First-principles data

RbCaAs (P4/nmm) | r2SCAN | total magnetic moment per atom 0.00 μB per atom